Calculated properties

- gaseous SCl3, name: sulfur trichloride: ωB97M-V//ωB97X-D3(BJ) S 3p character of the excess-electron orbital in the relaxed anion 60 %, Cl 3p character of the excess-electron orbital in the relaxed anion 40 %, root-mean-square radius of the excess electron's orbital at the optimized anion geometry 1.9 Å
- gaseous PS2, name: phosphorus disulfide: ωB97M-V//ωB97X-D3(BJ) S 3p character of the excess-electron orbital in the relaxed anion 69 %, P 3p character of the excess-electron orbital in the relaxed anion 16 %, P 3s character of the excess-electron orbital in the relaxed anion 10 %, contribution from outside the free atoms' occupied shells to the extra electron's orbital in the optimised anion 5 %, root-mean-square radius of the excess electron's orbital at the optimized anion geometry 2.0 Å